DFT results

Q: What does PBE give for CaPtSi (Pnma, no. 62)?
A: The net spin moment is 0.00 μB per atom.

Task: estimate the PBE result for CaCl2-type calcium bromide.
Answer: heat of formation -2.05 eV/atom
When CaBr2 (Pnnm) is measured, the formation enthalpy is -682.8 kJ/mol, or -2.359 eV/atom.

Task: estimate the PBE result for CeZr2Si2C (P4/mmm, no. 123).
Answer: highest magnetic moment on any atom 0.67 Bohr magnetons, volume magnetization μ_0M 0.00 T, magnitude of the spin polarisation P at the Fermi energy 0.0 % and energetic preference for ferromagnetism over the lowest-lying alternative ordering -8 meV per magnetic atom

Q: What does r2SCAN give for Mo3Hg (Pm-3n, no. 223)?
A: The bulk modulus is 234 GPa.

Q: What does r2SCAN give for Zr2Co2BeSi (Pmc21, no. 26)?
A: The rigidity modulus is 84.2 GPa and the E-modulus is 214 GPa.

Task: estimate the r2SCANh result for cubic double perovskite Ba2BiTaO6.
Answer: net spin moment 0.00 μB per atom

Q: What does r2SCAN+U give for NaMn4O8 (I4/m)?
A: The heat of formation is -1.92 eV/atom.

Q: What does r2SCAN+rVV10 give for LiV2F7 (Immm, no. 71)?
A: The theoretical energy band gap is 0.42 eV.

Task: estimate the HSE06 result for MgPdF6 (R-3, no. 148).
Answer: B (HSE06) 30 GPa, HSE06 shear modulus G 31 GPa and elastic modulus E at the HSE06 level 69 GPa

Q: What does r2SCAN give for Th9Ni2As9 (I4/mmm, no. 139)?
A: The theoretical density is 9.56 g/cm³, the ΔE vs. competing phases is 84 meV per atom, the cohesive energy E_c is 5.81 eV/atom and the density of states at the Fermi energy is 0.63 per eV per atom.

Task: estimate the r2SCAN+rVV10 result for Bi2InSe4Cl (C2/m).
Answer: heat of formation -0.66 eV/atom

Task: estimate the r2SCAN+rVV10 result for Ca2BeReN4 (I-4, no. 82).
Answer: highest magnetic moment on any atom 0.23 Bohr magnetons, volume magnetization μ_0M 0.00 T and energetic preference for ferromagnetism over the lowest-lying alternative ordering -13 meV per magnetic atom

Task: estimate the HSE06 result for Li3Lu3Te2O12 (P1, no. 1).
Answer: theoretical energy band gap 5.33 eV

Task: estimate the PBE result for Mn3Pt2 (I4/mmm).
Answer: heat of formation -0.28 eV/atom

Task: estimate the r2SCAN result for Ra2LaBiO6 (P4/mnc, no. 128).
Answer: volume per atom 17.6 Å3/atom

Q: What does G0W0@r2SCAN give for double perovskite Ba2YSbO6?
A: The theoretical smallest vertical QP gap minus fundamental QP gap (G₀W₀ without e–h interaction) is 0.00 eV.

Q: What does the learned potential PET-MAD, at its own relaxed structure and not DFT's give for CaAu2Al (P63/mmc, no. 194)?
A: The atomic volume predicted by a machine-learning interatomic potential is 21.02 Å3/atom, the energy of formation ΔE_f from a machine-learned interatomic potential is -0.695 eV/atom and the MLIP-predicted energy above the convex hull of competing phases is 24 meV per atom.

Q: What does r2SCAN give for NaLi2Mg2H7 (I4/mmm, no. 139)?
A: The bulk modulus is 38 GPa.

Task: estimate the PBEsol result for RbGeF3 (R3c, no. 161).
Answer: heat of formation -2.44 eV/atom

Task: estimate the HSE06 result for NaMoF4 (I41md, no. 109).
Answer: theoretical minimum direct band gap 4.33 eV

Task: estimate the HSE06 result for Li2SrTiO4 (P3121, no. 152).
Answer: heat of formation -2.80 eV/atom

Task: estimate the r2SCAN+rVV10 result for TaMoTe4 (P-62m, no. 189).
Answer: volume per atom 26.2 Å3/atom

Task: estimate the PBE result for ZnBeS2 (Pna21, no. 33).
Answer: heat of formation -0.93 eV/atom

Task: estimate the PBE result for In2Cr3O12 (C2, no. 5) (non-spin-polarized).
Answer: theoretical density 2.66 g/cm³ and cohesive energy E_c 4.81 eV/atom

Q: What does r2SCAN+U+rVV10 give for FeWO4Cl (P4/nmm, no. 129)?
A: The highest magnetic moment on any atom is 3.94 Bohr magnetons, the volume magnetization μ_0M is 0.00 T and the energetic preference for ferromagnetism over the lowest-lying alternative ordering is -32 meV per magnetic atom.

Task: estimate the r2SCAN result for Ta2NiC (P4/nmm, no. 129).
Answer: theoretical energy band gap 0.00 eV

Task: estimate the r2SCAN result for BaTaN2 (P4/nmm, no. 129).
Answer: theoretical density 8.39 g/cm³, cohesive energy E_c 6.07 eV/atom and density of states at the Fermi energy 0.56 per eV per atom

Task: estimate the PBE result for EuRh2In (Cmcm).
Answer: net spin moment 1.64 μB per atom

Task: estimate the PBE result for Eu2Os3B5 (C2).
Answer: net spin moment 0.00 μB per atom

Q: What does HSE06+D3 give for cesium antimonide (P63/mmc, no. 194)?
A: The net spin moment is 0.00 μB per atom.

Q: What does r2SCANh give for ZnAl4TcS8 (Pmn21)?
A: The r2SCANh band gap is 1.20 eV and the offset of the lowest direct bandgap above the fundamental bandgap with the r2SCANh hybrid functional is 0.00 eV.

Task: estimate the r2SCAN result for HgPt2Se3 (P-3m1, no. 164).
Answer: rigidity modulus 24 GPa and E-modulus 64 GPa